compound  space group  case  functional  ionization potential [eV]
BaIn2Te2  #166  (01-15) facet  r2SCAN+rVV10  3.51